{"compound": "trigonal SrCuO6I", "space_group": "P-31c, No. 163", "system": "(0001) plane strained biaxially by -3%", "method": "r2SCAN", "out-of-plane strain normal to (0001) [%]": 2.925}
{"compound": "rhombohedral Ti3IrNi3Si5", "space_group": "R3m, No. 160", "system": "(0001) plane strained biaxially by +1%", "method": "r2SCAN", "out-of-plane strain normal to (0001) [%]": -0.816}
{"compound": "trigonal GaAl5N5Sb", "space_group": "P3m1, No. 156", "system": "(0001) plane strained biaxially by +0.75%", "method": "r²SCAN+rVV10", "out-of-plane strain normal to (0001) [%]": -0.326}
{"compound": "rhombohedral FeCo2Ni2", "space_group": "R3m, No. 160", "system": "(0001) plane strained biaxially by -1.5%", "method": "PBEsol", "out-of-plane strain normal to (0001) [%]": 0.712}
{"compound": "rhombohedral In5GaAlP7", "space_group": "R3m, No. 160", "system": "(0001) plane strained biaxially by -1.2%", "method": "r2SCAN", "out-of-plane strain normal to (0001) [%]": 0.642}
{"compound": "hexagonal CaLaPt2Ni6B2", "space_group": "P6/mmm, No. 191", "system": "(0001) plane strained biaxially by -1%", "method": "r2SCAN", "out-of-plane strain normal to (0001) [%]": 0.669}
{"compound": "CaCo3CuB", "space_group": "P6/mmm", "system": "-0.75% biaxial strain in the (0001) plane", "method": "PBEsol", "out-of-plane strain normal to (0001) [%]": 0.652}
{"compound": "trigonal Cd2Hg2STe3", "space_group": "P3m1, No. 156", "system": "(0001) plane strained biaxially by +1%", "method": "r2SCAN", "out-of-plane strain normal to (0001) [%]": -0.771}
{"compound": "rhombohedral InAlS3", "space_group": "R3c, No. 161", "system": "(0001) plane strained biaxially by +1%", "method": "PBEsol", "out-of-plane strain normal to (0001) [%]": -0.748}
{"compound": "trigonal V4ZrS10", "space_group": "P-3m1, No. 164", "system": "(0001) plane strained biaxially by -2%", "method": "r²SCAN+rVV10", "out-of-plane strain normal to (0001) [%]": 1.303}
{"compound": "trigonal Pb6SSe4Te", "space_group": "P3m1, No. 156", "system": "(0001) plane strained biaxially by +2.4%", "method": "HSE06", "out-of-plane strain normal to (0001) [%]": -2.436}
{"compound": "hexagonal delafossite YCuO2", "system": "(0001) plane strained biaxially by -1.5%", "method": "HSE06", "out-of-plane strain normal to (0001) [%]": 0.907}
{"compound": "rhombohedral ZnGaAsS", "space_group": "R3m, No. 160", "system": "(0001) plane strained biaxially by +0.8%", "method": "HSE06", "out-of-plane strain normal to (0001) [%]": -0.392}
{"compound": "hexagonal hafnium nitride", "space_group": "P-62m, No. 189", "system": "(0001) plane strained biaxially by +1.5%", "method": "r2SCAN", "out-of-plane strain normal to (0001) [%]": -0.686}
{"compound": "rhombohedral BaCu4P2", "space_group": "R-3m, No. 166", "system": "(0001) plane strained biaxially by -1%", "method": "r2SCAN", "out-of-plane strain normal to (0001) [%]": 0.627}
{"compound": "Sr2PtAl", "space_group": "R3m", "system": "+1.2% biaxial strain in the (0001) plane", "method": "r2SCAN", "out-of-plane strain normal to (0001) [%]": -0.980}
{"compound": "trigonal AgSnGaF6", "space_group": "P3, No. 143", "system": "(0001) plane strained biaxially by -1.5%", "method": "r²SCAN+rVV10", "out-of-plane strain normal to (0001) [%]": 1.350}
{"compound": "Ba2PtCuSb2", "space_group": "P-6m2", "system": "-1.5% biaxial strain in the (0001) plane", "method": "r2SCAN", "out-of-plane strain normal to (0001) [%]": 1.002}
{"compound": "hexagonal Mg4IrPtAl2", "space_group": "P-6m2, No. 187", "system": "(0001) plane strained biaxially by +2%", "method": "r2SCAN", "out-of-plane strain normal to (0001) [%]": -1.877}
{"compound": "trigonal KMnVF6", "space_group": "P312, No. 149", "system": "(0001) plane strained biaxially by -1%", "method": "HSE06", "out-of-plane strain normal to (0001) [%]": 1.298}
{"compound": "rhombohedral In4Al3NAs6", "space_group": "R3m, No. 160", "system": "(0001) plane strained biaxially by +3%", "method": "r2SCAN", "out-of-plane strain normal to (0001) [%]": -1.595}
{"compound": "Ca2OsBiO6", "space_group": "R-3", "system": "-2% biaxial strain in the (0001) plane", "method": "HSE06", "out-of-plane strain normal to (0001) [%]": 2.016}
{"compound": "Au2SnSb2", "space_group": "R-3m", "system": "+3% biaxial strain in the (0001) plane", "method": "r2SCAN", "out-of-plane strain normal to (0001) [%]": -4.251}
{"compound": "MAX-phase V2GaC", "system": "(0001) plane strained biaxially by +2%", "method": "r2SCAN", "out-of-plane strain normal to (0001) [%]": -1.537}
{"compound": "rhombohedral Mg2Cd5Te7", "space_group": "R3m, No. 160", "system": "(0001) plane strained biaxially by +1.5%", "method": "HSE06", "out-of-plane strain normal to (0001) [%]": -1.147}
{"compound": "rhombohedral Mg2NiGaO6", "space_group": "R3, No. 146", "system": "(0001) plane strained biaxially by -1%", "method": "r2SCAN", "out-of-plane strain normal to (0001) [%]": 1.043}
{"compound": "hexagonal Pd2Pb", "space_group": "P6_3/mmc, No. 194", "system": "(0001) plane strained biaxially by +1%", "method": "r2SCAN", "out-of-plane strain normal to (0001) [%]": -0.730}
{"compound": "InGeTe3", "space_group": "P-31m", "system": "+1% biaxial strain in the (0001) plane", "method": "r²SCAN+rVV10", "out-of-plane strain normal to (0001) [%]": -0.765}
{"compound": "NaLi3Au4Br8", "space_group": "R-3m", "system": "+2.4% biaxial strain in the (0001) plane", "method": "HSE06", "out-of-plane strain normal to (0001) [%]": -0.781}
{"compound": "Ca3Ag2Sn2As4", "space_group": "P-3m1", "system": "-0.5% biaxial strain in the (0001) plane", "method": "r²SCAN+rVV10", "out-of-plane strain normal to (0001) [%]": 0.322}
{"compound": "trigonal GaAlP2", "space_group": "P3m1, No. 156", "system": "(0001) plane strained biaxially by -2%", "method": "PBEsol", "out-of-plane strain normal to (0001) [%]": 0.953}
{"compound": "hexagonal ZnAuSb", "space_group": "P6_3mc, No. 186", "system": "(0001) plane strained biaxially by +3%", "method": "PBEsol", "out-of-plane strain normal to (0001) [%]": -2.269}